First-principles data

compound & case & method & remark & result \\
\hline
C on O's site near the interface of amorphous HfO2 on amorphous InGaZnO4 & 6.7 Å into the amorphous InGaZnO4 from interface 1 & TASK & one site in one model; one charge is only metastable; the glass itself may hold the carrier; a nearby site is lower; a lower state of another sort isn't counted; includes a wider rearrangement of the stack; the same calculation in HSE06 missed its lab check & +4/+3 trap level above the valence band edge of amorphous InGaZnO$_{4}$ 3.24 eV \\
interstitial oxygen near the interface between amorphous SiO$_{2}$ and amorphous InGaZnO$_{4}$ in model 2 & host a-SiO$_{2}$, depth from interface 2: 0.4 Å, bonded neighbors: 2 O at q = +2, 1 Si and 2 Zn at q = -2 & hybrid DFT (HSE06) & one site in one model; this method missed its lab check & +2/+1 trap level above the valence band edge of amorphous InGaZnO$_{4}$ 1.26 eV; (+2/+1) charge transition level below the CBM of amorphous InGaZnO$_{4}$ 1.36 eV; +2/+1 trap level above the valence band edge of amorphous SiO$_{2}$ 2.01 eV; (+2/+1) charge transition level below the CBM of amorphous SiO$_{2}$ 5.46 eV; +1/0 trap level above the valence band edge of amorphous InGaZnO$_{4}$ 1.29 eV; (+1/0) charge transition level below the CBM of amorphous InGaZnO$_{4}$ 1.33 eV \\
missing O atom with N added, near the boundary of amorphous Al$_{2}$O$_{3}$ on amorphous InGaZnO$_{4}$ & 1.2 Å into the a-Al$_{2}$O$_{3}$ from interface 1 & hybrid DFT (HSE06) & one site in one model; the passivant doesn't stay bonded at the defect; includes a wider rearrangement of the stack; an unsure charge correction; its depth differs with its charge; this method missed its lab check & +5/+4 trap level above the valence band edge of amorphous InGaZnO$_{4}$ 1.02 eV \\